When MgCd3S4 (space group I-42m) is calculated with PET-MAD-S 1.6 (machine-learned potential), the formation energy per atom is -1.04 eV/atom.
When Ag1 Cl7 Cs2 (space group I4/mmm) is calculated with PBEsol, the formation energy per atom is -1.06 eV/atom.
We ran MACE-MPA-0 (machine-learned potential) on ordered Ga0.75Al0.25N (space group Pm) and found that its formation energy per atom is -0.77 eV/atom.
We ran MACE-MPA-0 (machine-learned potential) on Ag3 Au1 Pd6 Sn2 (space group Cm) and found that its formation energy per atom is -0.30 eV/atom.
We ran AM05 on Ba1 Se3 Ti1 (space group P4mm) and found that its formation energy per atom is -1.42 eV/atom.
When Mg2GeSiAs4 (space group I-42m) is calculated with PET-MAD-S 1.6 (machine-learned potential), the formation energy per atom is -0.32 eV/atom.
When Hf1 Mo3 S6 Te2 (space group P3m1) is calculated with BEEF-vdW, the formation energy per atom is -0.80 eV/atom.
We ran r2SCAN on Na2Ga2O2SSe (space group Pm) and found that its formation energy per atom is -1.57 eV/atom.
When WNb2VC4 (space group Pmm2) is calculated with HSE06 (remark: doubtful: it includes the strain energy of another functional's geometry), the formation energy per atom is -0.15 eV/atom.
When HfTiN2 (space group I41/amd) is calculated with AM05, the formation energy per atom is -2.05 eV/atom.
We ran PBEsol on AuIn2AsTe2 (space group I-4m2) and found that its formation energy per atom is -0.18 eV/atom.
We ran r2SCAN on InB3P2As2 (space group Cm) and found that its formation energy per atom is -0.05 eV/atom.
When Au1 Cu1 In4 (space group P4/mmm) is calculated with PBEsol, the formation energy per atom is -0.14 eV/atom.
We ran r2SCAN+D3(BJ) on Ga2 H6 Sr1 (space group R3m) and found that its formation energy per atom is -0.09 eV/atom.
We ran PET-OMAD-S (machine-learned potential) on TaNb3PN3 (space group Cm) and found that its formation energy per atom is -1.08 eV/atom.
We ran r2SCAN on NbTaV (space group Imma) and found that its formation energy per atom is 0.06 eV/atom.
When Cs2 K1 Rb1 Te2 (space group P-4m2) is calculated with HSE06, the formation energy per atom is -1.12 eV/atom.
We ran MACE-MPA-0 (machine-learned potential) on Au1 Zn4 (space group I4/mmm) and found that its formation energy per atom is -0.09 eV/atom.
When In1 Zr2 (space group I4/mmm) is calculated with PBEsol, the formation energy per atom is -0.26 eV/atom.
We ran LDA on Ca1 Cu1 Se3 Y1 (space group Cmcm) (remark: doubtful: it includes the strain energy of another functional's geometry) and found that its formation energy per atom is -1.54 eV/atom.
When Au3 K1 Na2 P2 (space group R-3m) is calculated with r2SCAN, the formation energy per atom is -0.52 eV/atom.
When H1 In1 O3 Sr2 (space group I4mm) is calculated with r2SCAN+D3(BJ) (remark: doubtful: it includes the strain energy of another functional's geometry), the formation energy per atom is -2.12 eV/atom.
We ran r2SCAN+rVV10+SOC on Na2YInI6 (space group R3) and found that its formation energy per atom is -1.54 eV/atom.
We ran r2SCAN+D3(BJ) on C1 Ga1 Sc3 (space group P6_3/mmc) and found that its formation energy per atom is -0.71 eV/atom.